formula	case	theory	remark	segregation energy from the sixth atomic layer to the second atomic layer (negative if favourable) [eV]
H/GaN(0001)	neutral Sb atom on N's site, H-covered to 0.75 monolayer, 1.05 nm² periodic surface cell	ωB97M-V//r²SCAN+rVV10	r2SCAN+rVV10 missed its lab check; includes a rearrangement of the surface; other bonds change too	-5.06